Calculated properties

Q: What does RPBE give for cubic Rh in Fm$\bar{3}$m (under hydrostatic tension) (remark: not checked against measurements; in r2SCAN an instability sets in before the peak)?
A: The theoretical strength in hydrostatic tension at the first true-stress peak is 32.4 GPa and the nominal mean linear strain at the stress peak is 12 %.